Q: What does HSE06 on r²SCAN geometries give for an O atom (bonded to 1 In and 3 Ga at 1.86 to 2.29 Å) in In-Ga-Zn oxide (amorphous, 2:2:1 metal atomic ratio) (undefected host, quenched structure no. 1) (remark: such values missed their lab check; a learned potential made the glass)?
A: The quadrupole coupling C_Q of ¹⁷O is -1.74 MHz.

Task: estimate the harmonic transition-state theory on rev-vdW-DF2 result for the reaction of adsorbed H₂O with adsorbed O to give 2 adsorbed OH on Ni(111) (remark: this method missed its lab check on barriers).
Answer: log10 of the backward rate constant in s⁻¹ (300 °C, per site at unit coverages) 8.3

Task: estimate the rev-vdW-DF2//r²SCAN+rVV10 result for the reaction SiH2* → SiH* + H* (decomposition of an adsorbed fragment; the group's H moves to a surface Si atom that is two bonds from its site) bridging the two atoms of one dimer (Si and Si) on otherwise clean Si(001)-2×1, strained by +3.0% in its plane (2.51 nm² cell) (remark: not checked against measurements; a bare dimer is flat rather than buckled in some state; on this stretched face a flat dimer may be lower; the path was followed in a higher electronic state).
Answer: reaction energy 0.23 eV

Task: estimate the PBE0-D3(BJ) result for gaseous ZnHPh.
Answer: dipole moment 0.50 D, HOMO energy -7.24 eV, calculated HOMO-LUMO gap 6.34 eV, zero-point energy 254.2 kJ/mol, standard entropy at 298 K 337 J/(mol K) and harmonic wavenumber of the strongest infrared band 1957 cm-1

Task: estimate the r²SCAN+rVV10//rev-vdW-DF2 result for Mo(PF₂)(PF₃)* dissociation into Mo(PF₂)* and PF₃* on Mo(110) (remark: this method puts whole depositions too far uphill).
Answer: reaction energy (each species adsorbed separately) 0.51 eV

Task: estimate the LDA result for AbA BcB CaC AbA BcB CaC AbA BcB-stacked 8-layer WS₂ (stacking sequence read from the bottom up, capital letters denote anions) (remark: not checked against measurements).
Answer: spacing between the facing atomic planes of layers 7 and 8 (from the bottom) 2.938 Å

Q: What does PBEsol give for polar orthorhombic (Pca21) Hf0.5Zr0.5O2 with Ge on 6.25% of the cation sites ((111) film at 0% biaxial strain, one quasi-random Hf15Zr15Ge2O64 cell, single domain, axis 1 the long one and 3 along the polarization as counted from fluorite) (remark: not checked against measurements)?
A: The elastic constant C44 is 81 GPa, the elastic constant C55 is 68 GPa and the elastic constant C66 is 108 GPa.

Task: estimate the TASK result for an O vacancy near the interface of amorphous HfO₂ on single-layer WS₂ (a-HfO₂ side, 4.2 Å from interface 1, site with 3 Hf nearest neighbors) (remark: one site in one model; a lower structure may be missing; the same calculation in HSE06 missed its lab check).
Answer: effective correlation energy U (charge +1) 0.06 eV

Q: What does PBE0-D3(BJ)//ωB97X-D3(BJ) give for the gas-phase dissociative ionization e⁻ + BMeEt → BEt + CH3⁺ + 2 e⁻ (remark: not checked against measurements)?
A: The thermochemical threshold energy at 0 K is 13.50 eV.

Task: estimate the HISS result for Hg on Hf's site in monoclinic HfO2 (space group P21/c) (net spin 1 μB at charge -1 and 0 μB at charge -2) (remark: such values missed their lab check).
Answer: relaxation energy (charge -1, from the geometry of charge -2) 0.94 eV, Huang Rhys factor (charge -1, from the geometry of charge -2) 30, effective phonon energy (charge -1, along the -1/-2 configuration coordinate) 25 meV, relaxation energy (charge -2, from the geometry of charge -1) 1.11 eV, Huang Rhys factor (charge -2, from the geometry of charge -1) 34 and effective phonon energy (charge -2, along the -1/-2 configuration coordinate) 27 meV

Task: estimate the r2SCAN result for a Si dangling bond (backed by three C) near the interface of SiO2 on 4H-SiC(1-100) (0.3 Å into the 4H-SiC from interface 2, total charge 0, reaction: Si• + H2 → Si-H + H) (remark: one path at one site in one model; the end was held apart, and is no minimum; a doubtful saddle; no saddle lies above both ends; only H's modes are counted; the same calculation in HSE06 missed its lab check).
Answer: zero-point correction to the forward barrier (with hydrogen) -0.081 eV, zero-point correction to the forward barrier (with deuterium) -0.058 eV, zero-point correction to the reverse barrier (with hydrogen) 0.000 eV, zero-point correction to the reverse barrier (with deuterium) 0.000 eV, zero-point correction to the reaction energy (with hydrogen) -0.081 eV and zero-point correction to the reaction energy (with deuterium) -0.058 eV

Q: What does LDA give for Ti-substituted Pca2₁ HfO₂, 12.5% of cation sites (one Hf₂₈Ti₄O₆₄ quasi-random supercell as a single-domain (001) film, equibiaxial strain of -2%, Voigt axes set with 1 on the long axis and 3 on the polarization vector counted from the fluorite structure) (remark: not checked against measurements)?
A: The elastic constant C11 is 488 GPa, the elastic constant C22 is 423 GPa, the elastic constant C33 is 434 GPa, the elastic constant C23 is 161 GPa, the elastic constant C13 is 155 GPa and the elastic constant C12 is 215 GPa.